DFT results

[PBE] Al12P10SbAs in Amm2: hole mass (harmonic mean over directions) = 0.396 m_e, shear modulus (Hill average) = 44.52 GPa, Young's modulus (Hill average) = 112.1 GPa, highest zone-centre vibration of the computed cell = 447.0 cm⁻¹, energy of mixing from Al6P5As and Al6P5Sb in the Pmm2 structure = 1.588 meV/atom
[LDA] MoSeTe in P6₃mc: hole mass (harmonic mean over directions) = 1.091 m_e
[r²SCAN] TiBr4 in C2/c: hole mass (harmonic mean over directions) = 0.988 m_e
[LDA+SOC] Cs₂MgCdBr₆ in P3̄m1 (remark: doubtful): hole mass (harmonic mean over directions) = 1.157 m_e
[r2SCAN+D3(BJ)] BiSb3Se3Te3 in Cm (remark: doubtful: the gap is so narrow that the bands may be inverted): hole mass (harmonic mean over directions) = 0.190 m_e
[PBE+D3(BJ)] In₃GaTe₂Se₂ in Cm, two-dimensional (2D) nanosheet, 2 layers: hole mass (harmonic mean over directions) = 1.698 m_e
[optB86b-vdW] 3R-MoSSe, two-dimensional (2D) nanosheet, 2 layers: hole mass (harmonic mean over directions) = 1.028 m_e
[PBEsol] BiSb₃Se₂Te₄ in Pm (remark: doubtful): hole mass (harmonic mean over directions) = 0.678 m_e
[PBEsol] Mg₃ZnGe₄O₁₂ in C2: hole mass (harmonic mean over directions) = 1.937 m_e, energy of mixing from MgGeO3 and ZnGeO3 in the C2/c structure = 0.489 meV/atom
[LDA] Sn₂Pt₂Se₅S₃, two-dimensional (2D) nanosheet: hole mass (harmonic mean over directions) = 0.365 m_e, energy of mixing from SnPtS4 and SnPtSe4 as such sheets = 14.77 meV/atom
[r2SCAN+rVV10] BiSbSe₂I₂ in Pmc2₁ (remark: doubtful): hole mass (harmonic mean over directions) = 0.651 m_e
[PBEsol] Zn₄S₃Se in Pmm2 (remark: doubtful): hole mass (harmonic mean over directions) = 0.329 m_e
[PBE+D3+U] MgLa₂O₄ in I4/mmm (remark: doubtful): hole mass (harmonic mean over directions) = 1.761 m_e
[PBEsol] LaScO₃ (lanthanum scandate) in R3̄c: hole mass (harmonic mean over directions) = 0.811 m_e, highest zone-centre vibration of the computed cell = 690.3 cm⁻¹
[PBEsol] In₂Ga₂AlP₅ in R3m: hole mass (harmonic mean over directions) = 0.210 m_e, shear modulus (Hill average) = 41.23 GPa, Young's modulus (Hill average) = 104.8 GPa, elastic constant C11 = 136.4 GPa, elastic constant C12 = 47.44 GPa
[PBEsol] Mg2SnGeO6 in R3 (remark: doubtful): hole mass (harmonic mean over directions) = 2.211 m_e
[PBE+D3(BJ)] WMoSTeSe2 in Pm: hole mass (harmonic mean over directions) = 0.988 m_e, energy of mixing from WMoSSe3 and WMoSTe3 in the Pmn21 structure = 1.165 meV/atom
[LDA (VWN)] α-PtO2 in P-3m1, sheet, 1 layer (remark: doubtful): hole mass (harmonic mean over directions) = 2.783 m_e
[r2SCAN+rVV10] MgZnI₄ in P2/m, two-dimensional (2D) nanosheet, 2 layers: hole mass (harmonic mean over directions) = 0.520 m_e
[r²SCAN] K₄AgAuBi₂ in C2/m: hole mass (harmonic mean over directions) = 1.246 m_e
[r2SCAN+rVV10] WAsBr in P63mc: hole mass (harmonic mean over directions) = 1.846 m_e
[PBEsol] SrAg₂O₂ in I4₁/amd: hole mass (harmonic mean over directions) = 0.468 m_e
[PBE+D3(BJ)] BiInSe₃ in P2₁/m: hole mass (harmonic mean over directions) = 0.342 m_e
[PBE] Sc₂Al₅InO₁₂ in R3: hole mass (harmonic mean over directions) = 2.624 m_e